{"compound": "Zr6InAl", "space_group": "P4/mmm", "method": "r²SCAN", "density of states within about 0.4 eV of the Fermi level [states/eV per atom]": 0.861}
{"compound": "Fe4CoAl", "system": "(110) film, about 8 Å thick, with Ga for the outermost Al", "method": "HSE06", "work function [eV]": 4.75}
{"compound": "MnCo3Al4", "space_group": "#123", "method": "PBEsol", "density of states within about 0.4 eV of the Fermi level [states/eV per atom]": 0.525, "spin polarisation near the Fermi level [%]": -17.40, "largest spin moment on one atom [μB]": 1.933}
{"compound": "Ba3YSb3", "space_group": "C2/c", "system": "Ca substituting for Ba (4-fold site), 1 in 12", "method": "PBEsol", "substitution energy [eV]": 0.29}
{"compound": "strontium fluorotitanate", "space_group": "#225", "method": "HSE06", "lattice constant a [Å]": 8.575, "density [g/cm³]": 2.628, "mean distance to the nearest neighbour [Å]": 1.935, "shortest distance between two atoms [Å]": 1.866}
{"compound": "Ag2MnCr2S6", "space_group": "#12", "system": "(110) face, 10.1-Å-thick slab", "method": "LDA+U", "remark": "doubtful: it includes the strain energy of another functional's geometry", "surface energy [J/m²]": 0.82}
{"compound": "2H-carborundum", "system": "Au_Si, 4.17% Au substitution", "method": "r²SCAN", "net spin moment of the cell [μB]": 3, "largest spin moment on one atom [μB]": 0.426}
{"compound": "InAlO3", "system": "(100)-oriented slab, roughly 10 angstroms thick, using the ordered phase's crystallographic axes", "method": "PBEsol", "computed band gap [eV]": 1.79}
{"compound": "La8SiSb5", "space_group": "#82", "system": "N_i^0, 28-atom host supercell, chemical potentials taken from the elemental phases", "method": "r²SCAN+SOC", "remark": "doubtful: it includes the strain energy of another functional's geometry", "defect formation energy [eV]": -1.90}
{"compound": "Cu15In4", "space_group": "P4/mmm", "system": "Pt substituting for Cu (site 2 of 6), 6.67% Pt", "method": "BLYP", "density of states within about 0.4 eV of the Fermi level [states/eV per atom]": 0.298}
{"compound": "ZrAuGe2", "space_group": "#129", "method": "r²SCAN+D3(BJ)", "density of states within about 0.4 eV of the Fermi level [states/eV per atom]": 0.412}
{"compound": "LaNiAu2", "space_group": "#63", "system": "(010) face, 14.6-Å-thick slab", "method": "r²SCAN+rVV10", "surface energy [J/m²]": 1.35}
{"compound": "Ag3SnSe3", "space_group": "#148", "system": "Se_Sn^0, 28 atoms/cell", "method": "vdW-DF", "density of states within about 0.4 eV of the Fermi level [states/eV per atom]": 0.284}
{"compound": "RuIr3", "space_group": "#187", "system": "Pt_Ir (next to 12 Ir), 1 of 27 replaced", "method": "WC", "density of states within about 0.4 eV of the Fermi level [states/eV per atom]": 1.023}
{"compound": "HfAg3S4", "space_group": "#215", "system": "Zr_Hf, 1 of 4 replaced", "method": "r²SCAN+SOC", "remark": "doubtful: it includes the strain energy of another functional's geometry", "substitution energy [eV]": 0.01}
{"compound": "Hf2PtSe4Te2", "system": "Pt_Se^0 (site 3 of 4) in a sheet, 27 atoms/cell", "method": "r²SCAN", "electron affinity [eV]": 4.89}